DFT results

| formula | space group | theory | remark | E_form [eV atom⁻¹] |
|---|---|---|---|---|
| SrPdCuZn | R3m | LDA | doubtful: it includes the strain energy of another functional's geometry | -0.3 |
| TaRh2 intermetallic | Cmmm | RPA@r2SCAN | - | -0.6 |